Relaxed structures from a DFT study of MgZnO2 (Pmc21) with Ga on 6.25% of the Zn sites (1.3×10²¹ cm⁻³); ordered alloy, periodic array of neutral dopants, at the undoped r2SCAN lattice

They can include metastable forms, forms that only their symmetry keeps from distorting, and reference structures, such as a clean host or a free molecule. Many lattices were held, and may come from another functional.

A doped cell (1 Ga, 16 Mg, 32 O and 15 Zn atoms), relaxed in r2SCAN on the undoped crystal's lattice:
64
Lattice="6.5291 5.614 5.1527 -6.5291 -5.614 5.1527 6.5291 -5.614 -5.1527" pbc="T T T"
Zn 4.868 -3.73 -2.587
Ga 8.162 -3.746 -2.579
O 3.278 -4.708 -1.971
O 6.618 -4.653 -1.997
Zn 1.633 -7.452 -0.015
Mg 0.004 -4.659 0.003
Mg 3.263 -4.66 0.002
Mg 6.525 -4.658 0.018
Zn 1.633 -1.871 -0.005
Zn 4.889 -1.866 0.004
Zn 8.162 -1.86 0.035
O 0.006 -6.535 0.611
O 3.26 -6.535 0.61
O 1.633 -3.752 0.584
O 4.897 -3.753 0.579
O 8.162 -3.751 0.561
O 0.005 -0.905 0.608
O 3.261 -0.905 0.608
O 6.533 -0.914 0.591
O 9.791 -0.915 0.591
O 1.633 -9.375 0.685
Mg -0.012 -6.562 2.575
Mg 3.278 -6.562 2.575
Zn -1.626 -3.743 2.575
Zn 1.633 -3.739 2.573
Zn 4.892 -3.743 2.575
Zn 8.162 -3.749 2.557
Mg 0.005 -0.967 2.572
Mg 3.261 -0.967 2.571
Mg 6.528 -0.959 2.568
Mg 9.796 -0.96 2.567
Zn 4.925 1.884 2.567
Zn 8.162 1.864 2.582
O 1.633 -7.567 3.123
O -1.63 -7.476 3.163
O -3.269 -4.694 3.177
O 0.007 -4.703 3.182
O 3.259 -4.704 3.182
O 6.535 -4.694 3.176
O -1.627 -1.852 3.159
O 1.633 -1.854 3.165
O 4.893 -1.852 3.159
O 8.162 -1.87 3.162
O 6.517 0.906 3.183
O 3.177 0.961 3.156
Mg -3.253 -4.665 5.137
Mg 6.519 -4.665 5.136
Zn -1.633 -1.867 5.15
Zn 4.899 -1.866 5.149
Mg 0.002 -4.651 5.152
Mg 3.264 -4.651 5.152
Zn 1.633 -1.871 5.158
Mg 3.27 0.956 5.171
Zn 4.906 3.749 5.156
O -1.64 -3.754 5.741
O 1.633 -3.752 5.745
O 4.906 -3.754 5.74
O -0.003 -0.91 5.748
O 3.269 -0.91 5.749
O 4.898 1.861 5.732
Mg 0.003 -0.957 7.723
Mg 3.262 -0.955 7.724
O -1.633 -1.862 8.315
O 1.633 -1.863 8.311
